Calculated properties

InGa7O12 (P-1), interstitial Ga by DD-RSH-CAM => ε(+1/+3) − Ev 4.94 eV, Ec − ε(+1/+3) 0.47 eV
germanium diphosphide (No. 55), sulfur replacing phosphorus, on the 4g position, fractional coordinates 0.16, 0.3, 0 by HSE06 (remark: further charges may be stable) => ε(-1/+1) − Ev 1.56 eV, Ec − ε(-1/+1) 0.08 eV
(20-1) Mn2CrSe6 surface (No. 12), terminated by 3 Se, with Mn2Cr beneath by r2SCAN+rVV10 => vertical relaxation of surface selenium (negative towards the centre of the slab) 0.03 angstrom
(0001) Ba4Al5 surface (No. 194), Ba-terminated, with Al beneath by r2SCAN => mean in-plane tensile surface stress 0.4 N/m
(011) Ba2SnTe5 surface (No. 62), Ba-terminated, with 2 Te beneath by r2SCAN+rVV10 => surface energy σ 0.43 J/m^2
MgZn3Se4 (I-42m), (001) surface, ending in half a plane of Zn over 2 Se by r2SCAN => surface energy σ 0.57 J/m^2
(001) Ag2RhF5 surface (No. 63), AgF2-terminated, with RhF beneath by r2SCAN => vertical relaxation of surface silver (negative towards the centre of the slab) -0.25 angstrom
La2Rh3Au4 (Fmmm), dilute Pt solute by r2SCAN (remark: it replaces Rh) => solution energy referenced to the solute chemical potential at saturation -0.04 eV, solute relaxation volume 1.2 Å³ per solute atom
gallium mononitride, lithium replacing gallium complexed with lithium replacing gallium by HSE06 (remark: the host may rearrange around Li_Ga–Li_Ga(-1)) => complex binding energy ((Li_Ga–Li_Ga)′ from Li_Ga′ + Li_Ga^{×}, positive if bound) 1.09 eV
(10-1) BaCrSeO6 surface (No. 5), O-terminated, with BaCrSeO3 beneath, from the bulk band edges by HSE06 => ionization potential 6.72 eV
(110) copper metaborate CuB2O4 surface, O-terminated, with B beneath, from the bulk band edges by r2SCAN => electron affinity χ 6.10 eV
(100) CaGe4O9 surface (No. 5), O-terminated, with Ge (out of GeO), O (out of GeO) and O beneath, from the bulk band edges by HSE06 => ionization potential 9.31 eV